{"formula": "Sc6Se2S3", "sg": "C2/m, no. 12", "xc": "r2SCAN+D3(BJ)", "remark": "doubtful: it includes the strain energy of another functional's geometry", "heat of formation [eV per atom]": -1.90}
{"formula": "Pd3V2S8", "case": "phosphorus substituting for sulfur (P_S) (3-fold site) in a sheet, with 12.5% phosphorus", "xc": "vdW-DF3-opt2", "electron work function [eV]": 6.59}
{"formula": "Y2PdAg", "sg": "P4/mmm", "case": "(110) surface, 9.9 Å film", "xc": "r2SCAN+rVV10", "remark": "doubtful", "density of states within about 0.2 eV of the Fermi energy [states/eV per atom]": 0.634}
{"formula": "C2Sn5Pb", "sg": "Pmm2", "xc": "PBEsol", "density of states within about 0.4 eV of the Fermi energy [states/eV per atom]": 0.373}
{"formula": "Bi3Sb3Te8", "sg": "C2/m, no. 12", "xc": "r²SCAN", "heat of formation [eV per atom]": -0.13}
{"formula": "TlTaF6", "sg": "R-3m, no. 166", "case": "(11-20) facet, 7.8 Å thick layer", "xc": "HSE06", "electron affinity (EA) [eV]": 3.08}
{"formula": "HfNi4P2", "sg": "P42/mnm, no. 136", "xc": "PBEsol", "theoretical electronic band gap [eV]": 0.00}
{"formula": "YRu2CP", "sg": "Cmcm, no. 63", "xc": "r²SCAN", "density of states within about 0.2 eV of the Fermi energy [states/eV per atom]": 0.314}
{"formula": "Mg2CoWO6", "sg": "R3, no. 146", "case": "neutral lithium interstitial (Li_i), 40-atom supercell, referenced to the pure elements", "xc": "PBEsol", "formation enthalpy [eV]": -1.10}
{"formula": "Sc5RhPd4", "sg": "P4/mmm, no. 123", "case": "(110) facet, 9.2 Å thick layer", "xc": "r2SCAN+SOC", "remark": "doubtful: it includes the strain energy of another functional's geometry", "E_surf [J m-2]": 1.35}
{"formula": "ZnIn2", "sg": "Fm-3m, no. 225", "case": "neutral oxygen interstitial (O_i), supercell size: 24 atoms", "xc": "HSE06", "remark": "doubtful", "density of states within about 0.4 eV of the Fermi energy [states/eV per atom]": 0.289}
{"formula": "TaIr", "sg": "Pmma, no. 51", "case": "tungsten substituting for iridium (WIr) (site 1 of 2), site fraction 1/12", "xc": "r²SCAN", "unit cell dimension a [angstrom]": 13.74, "b-axis lattice constant [angstrom]": 2.917, "lattice constant c [angstrom]": 4.793, "average bond length at the dopant site (12 nearest neighbors) [angstrom]": 2.870, "ΔV_atom/V_atom [%]": 0.944}